Computed values

Within DFT (PBEsol), monoclinic Sr6Se3TeS2 [C2/m] is found to have a volume of 29.7 Å³/atom.
Within r2SCAN+D3(BJ)-ATM, orthorhombic barium orthosilicate (Ba2SiO4) [Fddd] is found to have a formation energy of -3.21 eV/atom. Experimentally, Ba2SiO4 (Pnma) has a formation enthalpy of -2284.9 kJ/mol, or -3.383 eV/atom (298 K).
tetragonal PtPdAgSi [P4mm] was studied in PBEsol+SOC, where its density of states within about 0.2 eV of the Fermi level equals 0.293 states/eV per atom and its mean Fermi velocity equals 6.820 10⁵ m/s.
Within DFT (PBEsol), orthorhombic BeZnTe2 [Pmn21] (+2.4% axial strain along [001] at fixed cross-section) is found to have an energy relative to the unstrained cell of 3.662 meV/atom and a uniaxial stress, positive in tension of 1.951 GPa.